Calculated properties

Q: What does DD-PBE0 on HSE06 geometries give for Au on Ga's site in beta-Ga2O3 in C2/m (charge +1, spin 1/2, on the Ga site with 6 O at a mean 2.00 Å, about C1 symmetry, nucleus: Au with 6 O at 1.99 to 2.25 Å, part of the defect and with the most spin) (remark: transition-metal guests' couplings missed their lab check; the orbital term is left out, and may be large)?
A: The isotropic ¹⁹⁷Au hyperfine coupling a is -77.2 MHz and the axial ¹⁹⁷Au hyperfine coupling b (A∥ = a + 2b) is 18.1 MHz.